DFT results

Compound, Space group, Case, Theory, Work function [eV]
Sr₂PdAg(110), Fm3̄m, 10.6-Å-thick slab, mTASK, 1.39
PtPdZn₄(110), C2/m, 13.4-Å-thick slab, optB86b-vdW, 4.45
HfPtNiIn, -, "film, in (110) orientation,, roughly 9 Å in thickness, outermost In sites occupied by Ga", optB88-vdW, 4.40
Ti3Al7, C2/m, "(110) surface, 15.0 Å film", hybrid DFT (HSE06), 3.99
EuHgPb(101̄0), P6₃mc, 12.9-Å-thick slab, HSEsol, 4.24
Y5Te, P4/mmm, "(110) surface, 10.7 Å film", r2SCAN+D3(BJ), 2.96
PtSnTe(100), Pca2₁, 9.7-Å-thick slab, DFT (r2SCAN), 4.62
V₅Ge(010), Cmmm, 12.2-Å-thick slab, optB88-vdW, 4.95
TiCuGeSi(101), P4/nmm, 10.0-Å-thick slab, r2SCAN+SOC, 5.07
Ti₄Mo₃(010), Cm, 6.3-Å-thick slab, DFT (r2SCAN), 3.59
Cu₃Si (tricopper silicide), Pm3̄m, "(111)-oriented surface, 10.4-Å-thick slab", DFT (r2SCAN), 4.87
Ti₂Ta₂Nb₂C₃(001), C2/m, 7.2-Å-thick slab, DFT (r2SCAN), 4.60
MoCo3Al2, P4/mmm, "(101) surface, 5.2 Å film", BLYP, 3.48
Sc₂RuNi(110), P4/mmm, 9.0-Å-thick slab, DFT (r2SCAN), 3.99
V₃AsN(110), Cmcm, 5.9-Å-thick slab, optB88-vdW, 3.93
HfNb₂N(100), P4/nmm, 4.9-Å-thick slab, DFT (r2SCAN), 3.50